Calculated properties

Within r2SCAN, Heusler VFe₂Si is found to have a net magnetization of 0.00 μB per atom.